tantalum germanide (TaGe2) [Pnma, no. 62], on the lattice of MoGe2
functional: PBEsol
Debye characteristic temperature from elastic data: 412.3 K

Cu4Zn3 [Immm]
functional: PBEsol
Debye characteristic temperature from elastic data: 324.7 K

hafnium nickel oxide (Hf3NiO) [Cmcm, no. 63]
functional: r2SCAN
Debye characteristic temperature from elastic data: 345.0 K

Ge2HfPt4Si2Zr2 [Immm, no. 71]
functional: PBEsol
Debye characteristic temperature from elastic data: 342.9 K

magnesium aluminum oxide (Mg3Al2O6) [R3m, no. 160]
functional: r2SCAN
Debye characteristic temperature from elastic data: 658.8 K

BrLaO2Sn [I4mm, no. 107]
functional: r2SCAN
Debye characteristic temperature from elastic data: 244.6 K

Zr2VAu [P4/mmm]
functional: PBEsol
Debye characteristic temperature from elastic data: 236.1 K

CsCl-type FeRh, on the lattice of RhGa
functional: PBEsol
Debye characteristic temperature from elastic data: 393.6 K